We ran CCSD(T)//PBE0-D3(BJ) on the gas-phase reaction Si2H6 → SiH(SiH3) + H2 (remark: the same calculation in ωB97M-V missed its lab check; the saddle lies below the separated products) and found that its H_TS − H_reactants at 298 K, single step is 215.9 kJ mol⁻¹.

When the gas-phase reaction SiMe3(NMe2) + HF → SiMe2F(NMe2) + CH4 is calculated with ωB97M-V//PBE0-D3(BJ) (remark: not checked against measurements; the barrier from the reactants' complex may be much higher), the single-step enthalpy barrier at 298 K from separated reactants is 121.5 kJ mol⁻¹, the activation Gibbs energy ΔG‡ at 298 K and 1 bar for a single step, with separated reactants as the zero of energy is 170 kJ mol⁻¹, the activation Gibbs energy ΔG‡ at 500 K and 1 bar for a single step, with separated reactants as the zero of energy is 203 kJ mol⁻¹ and the activation Gibbs energy ΔG‡ at 700 K and 1 bar for a single step, with separated reactants as the zero of energy is 236 kJ mol⁻¹.

When the gas-phase protolysis Ru(C2H5)Cp(CO)2 + CH3OH → Ru(C2H5)(CH3O)(CO)2 + CpH is calculated with PW6B95-D3(BJ)//ωB97X-D3(BJ) (remark: the same calculation in ωB97M-V missed its lab check on activation energies; the saddle lies below the separated products; part of the path wasn't followed, so the barrier may be higher), the H(TS) − H(separated reactants) at 298 K on the singlet (S = 0) surface is 137.6 kJ mol⁻¹.

When the gas-phase insertion Si(CH3)3(N(CH3)2) + SiCl2 → CH3N(CH3)Si(CH3)2SiCl2CH3 is calculated with ωB97M-V//ωB97X-D3(BJ) (remark: this method missed its lab check on activation energies), the H(TS) − H(separated reactants) at 298 K on the singlet (S = 0) surface is 87.0 kJ mol⁻¹.